First-principles data

Calculations on the surface reaction cyclo[C(O)CCHCH₂CCHCHCH₂](ads) → cyclo[C(O)CCHCHCCHCHCH₂](ads) + H(ads) on Rh(211) with optB88-vdW//rev-vdW-DF2 (remark: not checked against measurements) yield a reaction energy for separately adsorbed reactants and products of -0.18 eV.
Calculations on the gas-phase ion-pair formation e⁻ + Ni(CO)3(PMe3) → Ni(CO)3⁻ + PMe3⁺ + e⁻ with r²SCAN-D4//ωB97X-D3(BJ) (remark: not checked against measurements; the double hybrid and the other functionals disagree) yield a thermodynamic threshold energy at 0 K of 7.69 eV.